a single Cu adatom on Cu(111) under 1.5% biaxial tensile strain was studied in r2SCAN+rVV10, where its distance to the nearest Cu atom (at its lowest site) equals 2.35 Å, its height above the clean surface's outermost atom (at its lowest site) equals 1.80 Å, its Bader charge (at its lowest site) equals 0.03 e, its magnitude of its Hirshfeld spin moment (at its lowest site) equals 0.00 μB and its energy in the hcp hollow less that in the fcc hollow equals 0.014 eV.